DFT results

| Formula | Symmetry | Case | Theory | Remark | Net spin moment of the cell [μB] | Largest spin moment on one atom [μB] |
|---|---|---|---|---|---|---|
| InCuFe₂Se₄ | I-42m, No. 121 | Zn_{In}, 1/4 substitution | r²SCAN+rVV10 | doubtful | 0.001 | 3.357 |
| Cd₅ZnS₃Se₃ | Cm, No. 8 | V_{Cd}⁰ (site 4 of 5), 24-atom host supercell | r²SCAN | doubtful: the moment doesn't fit the electron count, so bands are partly filled on this k-mesh | 1.556 | 0.252 |
| InAlPSb | Cm, No. 8 | V_{P}⁰ (site 2 of 4), 32-atom host supercell | r²SCAN | doubtful: the moment doesn't fit the electron count, so bands are partly filled on this k-mesh | 0.889 | 0.134 |
| scandium(III) sulfide (Sc₂S₃) | Fddd, No. 70 | Ni_{Sc} (site 2 of 2), 1/16 substitution | r²SCAN | - | 1 | 0.939 |